* TaTi5C2 (Pm): PET-OMat-S (machine-learned potential) cell volume per atom 14.7 A^3/atom
* HfSnPt2S8 (C2/m): MS1 (remark: doubtful: it includes the strain energy of another functional's geometry) formation energy from the elements -0.64 eV/atom
* V6SnPb (Pm-3): HSE06 calculated bandgap energy 0.00 eV
* TiPdNi2Ge2 (P4mm): PET-OMat-S (machine-learned potential) compression modulus 151 GPa
* K3NbO2SeS (Cmm2): r2SCAN me* 1.40 m0
* ScMnPd2 (P4/mmm): MACE-MPA-0 (machine-learned potential) shear modulus (VRH average) 39.65 GPa, aggregate Young's modulus Y (VRH) 107.3 GPa, elastic stiffness constant C11 177.5 GPa, elastic stiffness constant C12 73.49 GPa, elastic stiffness constant C13 115.5 GPa, elastic stiffness constant C33 136.1 GPa
* Tl2PdF3Br (Amm2), shear strain of +4.5% between the [001] and [100] directions: HSE06 (remark: doubtful) directional harmonic mean hole mass ⟨1/mh*⟩⁻¹ 1.358 m0
* KTaO2 (P63/mmc): DD-r2SCANH calculated bandgap energy 2.27 eV
* Ta9Cu (Cmmm): r2SCAN electronic density of states near the Fermi level (within about 0.2 eV) 1.193 states/eV per atom
* In3AsS3 (P21/m): r2SCAN cell volume per atom 23.2 A^3/atom
* fergusonite YNbO4 (C2/c): PBEsol directional harmonic mean hole mass ⟨1/mh*⟩⁻¹ 1.769 m0
* YZnAsO (P4/nmm): HSE06 formation energy from the elements -2.01 eV/atom
* Au2CuGa (P4/mmm): PBEsol Debye temperature from elastic constants 170.9 K
* C4N5S3 (P-1): LDA electronic density of states near the Fermi level (within about 0.4 eV) 0.186 states/eV per atom
* K4Au2PBi (Amm2), uniaxial [100] strain of -1%: r2SCAN cell volume per atom 32.0 A^3/atom
* NbWCu2Rh2 (Imm2): r2SCAN electronic density of states near the Fermi level (within about 0.2 eV) 0.961 states/eV per atom
* InGa4As4Sb (Cm): HSE06 calculated lowest direct band-gap energy E_dir 0.750 eV
* TaRh2Al (P4/mmm), -3% uniaxial strain along [110], other dimensions held: PET-MAD-S 1.6 (machine-learned potential) E_strain 12.50 meV/atom, longitudinal stress in uniaxial tension (+) or compression (−) -9.418 GPa
* PbGe2Se2Te (P3m1): PBEsol formation energy from the elements -0.26 eV/atom
* VCrMnGe (F-43m), uniaxial [110] strain of -3.6%: PBEsol+DMFT largest persistent d-electron local moment in the paramagnet 0.679 μ_B, max. d-shell μ_inst 2.058 μ_B, quasiparticle mass enhancement 1.673
* Rb4AuI2Cl (P-1): r2SCAN me* 0.80 m0
* Cs3RbSe2 (P-4m2): PBEsol cell volume per atom 46.2 A^3/atom
* NaRb2Ag3BiSb (R3m): PET-OMat-S (machine-learned potential) lowest ω_opt(Γ) (< 0 if imaginary) 41.64 cm⁻¹
* Ga2In2Te5Se (P1): HSE06 crystal density 5.410 g/cm³, nearest-neighbor distance averaged over all atoms 2.596 Å, unit cell dimension a 7.401 Å, unit-cell parameter b 7.396 Å, cell parameter along the c axis 7.462 Å, average of the 4 shortest interatomic distances from the In site 2.768 Å